With r2SCAN, we obtain for oxygen interstitial (O_i) in a-In-Ga-Zn-O with In:Ga:Zn = 3:1:2 (site forming a peroxide in charge state 0, one O bonded to Ga (1.86 Å) and In (2.27 Å), the other to Zn (2.02 Å) and In (2.32 Å)) (remark: a learned potential made the glass; not checked against measurements, and a related check on crystals missed; a single hole may be bound too weakly; one site in one model) a (0/1−) acceptor level below the conduction band of 0.14 eV, a (1−/2−) double acceptor level below the conduction band of 0.65 eV, an acceptor ionization energy (0/1−) of 1.08 eV and a (1−/2−) double acceptor level above the valence band of 0.57 eV. With HSE06, we obtain for O2 as a molecular interstitial in an amorphous InGaZnO4 model obtained by cooling at 3 K ps⁻¹ (average over sites adjacent to voids) (remark: a learned potential made the glass; not checked against measurements, and a related check on crystals missed) a (0/2−) transition level below the conduction band of 0.54 eV, a (0/1−) acceptor level below the conduction band of 0.65 eV and a (1−/2−) double acceptor level below the conduction band of 0.43 eV. Calculations on N on O's site in amorphous In-Ga oxide (In:Ga = 2:1) (at an O site originally bonded to Ga at 1.86 Å, Ga at 1.94 Å, In at 2.26 Å) with HISS (remark: a learned potential made the glass; not checked against measurements, and a related check on crystals missed; one site in one model) yield a (1+/1−) transition level below the conduction band of 0.90 eV and a (1+/1−) transition level above the valence band of 2.40 eV. With HSE06 (relaxed in HSE06), we obtain for one F atom replacing one O atom in a-Ga2O3 (O site, d(Ga–O) = 1.79, 1.86, 1.98 Å in the defect-free cell) (remark: a learned potential made the glass; not checked against measurements; one site in one model; the ion has left its site, so it's more like an interstitial near a neutral vacancy) a (1+/1−) transition level below the conduction band of -0.06 eV. Calculations on the N-for-O substitution in amorphous Ga-Zn oxide with 1 Ga to every 5 Zn (mean over 5 sites with 4 Zn around the replaced O) with HSE06 (remark: a learned potential made the glass; not checked against measurements, and a related check on crystals missed; the RPA puts such levels lower in energy) yield a (1+/1−) transition level below the conduction band of 1.13 eV. Calculations on a substitutional nitrogen impurity (N_O) in amorphous In-Ga-Zn-O of composition In:Ga:Zn = 2:2:1 (O site originally coordinated by two Ga at 1.85 and 1.86 Å and one In at 2.25 Å) with HSE06 (remark: a learned potential made the glass; not checked against measurements, and a related check on crystals missed; the RPA puts such levels lower in energy; one site in one model) yield a (1+/1−) transition level below the conduction band of 0.86 eV. With DD-PBE0, we obtain for a substitutional fluorine impurity (F_O) in amorphous In-Ga-Zn-O of composition In:Ga:Zn = 2:1:2 (O site originally coordinated by Zn (2.01 Å) and three In (2.08, 2.19 and 2.24 Å)) (remark: a learned potential made the glass; not checked against measurements; one site in one model; the ion has left its site, so it's more like an interstitial near a neutral vacancy) a (1+/1−) transition level below the conduction band of -0.17 eV. Calculations on oxygen interstitial (O_i) in amorphous In-Ga oxide with In:Ga = 1:1 (site whose q = 0 relaxed structure is a peroxide, cation distances 1.93 Å (Ga) and 1.94 Å (Ga) for one O, 1.98 Å (Ga) and 2.15 Å (In) for the other) with r2SCAN (remark: a learned potential made the glass; not checked against measurements, and a related check on crystals missed; a single hole may be bound too weakly; one site in one model; includes a lasting rearrangement of the glass) yield a (0/1−) acceptor level below the conduction band of 1.33 eV, a (1−/2−) double acceptor level below the conduction band of 1.07 eV, an acceptor ionization energy (0/1−) of 0.41 eV and a (1−/2−) double acceptor level above the valence band of 0.68 eV.